Simulation summary

RuCo2Cu (I-4m2), (100) surface, 7.0 Å film / GGA-PBEsol / density of states within about 0.2 eV of the Fermi level 1.472 states/eV per atom / spin polarisation near the Fermi level -20.96 % / largest spin moment on one atom 1.779 μB
Co4Ni5 (100) surface (I4/mmm), 7.4 Å film / SOGGA / density of states within about 0.2 eV of the Fermi level 1.303 states/eV per atom / spin polarisation near the Fermi level -74.85 % / largest spin moment on one atom 1.889 μB
CaScTaIr2 (100) surface (I-4m2), 6.5 Å film / HSE12s / density of states within about 0.2 eV of the Fermi level 0.638 states/eV per atom
Ti3MoRh2 (10-10) surface (P-3m1), 3.8 Å film / HSE / density of states within about 0.2 eV of the Fermi level 0.646 states/eV per atom
AgCu6 (110) surface (Immm), 6.3 Å film / SG4 / density of states within about 0.2 eV of the Fermi level 0.342 states/eV per atom
La2RhSe (11-20) surface (R-3m), 6.2 Å film / HSEsol+SOC / density of states within about 0.2 eV of the Fermi level 0.453 states/eV per atom
Au2Sn3 (0001) surface (P63/mmc), 13.1 Å film / r2SCAN+rVV10 (remark: doubtful) / density of states within about 0.2 eV of the Fermi level 0.529 states/eV per atom
V10Mo (100) surface (C2/m), 15.9 Å film / r2SCAN-L / density of states within about 0.2 eV of the Fermi level 1.389 states/eV per atom
L10 TaIr (110) surface, 8.1 Å film / mBEEF / density of states within about 0.2 eV of the Fermi level 0.898 states/eV per atom
Ca3AgIn2 (110) surface (P4/mmm), 7.8 Å film / vdW-DF3-opt2 (remark: doubtful) / density of states within about 0.2 eV of the Fermi level 0.658 states/eV per atom
ordered Mg0.5Zn0.5Zr2 (110) surface (P4/mmm), 8.9 Å film / GGA-PBEsol / density of states within about 0.2 eV of the Fermi level 1.419 states/eV per atom
LaPtAuAl2 (100) surface (P4/nmm), 6.6 Å film / HSE / density of states within about 0.2 eV of the Fermi level 0.575 states/eV per atom
YCu4 (001) surface (I4/mmm), 4.4 Å film / DFT-LDA / density of states within about 0.2 eV of the Fermi level 0.520 states/eV per atom
In2AlSb3 (100) surface (Pmmn), 12.5 Å film / SOGGA / density of states within about 0.2 eV of the Fermi level 0.369 states/eV per atom
Y4ScSb5 (I4/m), (100) surface, 19.1 Å film / GGA-PBEsol / density of states within about 0.2 eV of the Fermi level 0.147 states/eV per atom
MoPt4 (110) surface (I4/mmm), 3.9 Å film / r2SCAN+SOC / density of states within about 0.2 eV of the Fermi level 1.188 states/eV per atom
La2RuIr3 (10-10) surface (P63/mmc), 9.4 Å film / GGA-PBEsol / density of states within about 0.2 eV of the Fermi level 0.917 states/eV per atom
PrFe2Si2 (101) surface (I4/mmm), 7.3 Å film / GGA-PBEsol / density of states within about 0.2 eV of the Fermi level 1.932 states/eV per atom / spin polarisation near the Fermi level 42.77 % / largest spin moment on one atom 1.801 μB
NiCu (P63/mmc), (10-10) surface, 8.6 Å film / DFT-LDA / density of states within about 0.2 eV of the Fermi level 1.102 states/eV per atom / spin polarisation near the Fermi level -38.57 % / largest spin moment on one atom 0.386 μB
HfCoNiIn (F-43m) / HSE / density of states within about 0.2 eV of the Fermi level 0.120 states/eV per atom / spin polarisation near the Fermi level 99.74 % / largest spin moment on one atom 1.738 μB
La5Ga2 (001) surface (C2/c), 13.0 Å film / GGA-PBEsol / density of states within about 0.2 eV of the Fermi level 1.335 states/eV per atom
Ta6Al7, (10-11)-oriented film, about 13 Å thick, with Si for the outermost Al / r²SCAN / density of states within about 0.2 eV of the Fermi level 0.566 states/eV per atom
La2PtPd2 (Immm), (001) surface, 8.0 Å film / rev-vdW-DF2 / density of states within about 0.2 eV of the Fermi level 0.778 states/eV per atom
TaNiGe (001) surface (Pnma), 14.2 Å film / optB86b-vdW / density of states within about 0.2 eV of the Fermi level 0.764 states/eV per atom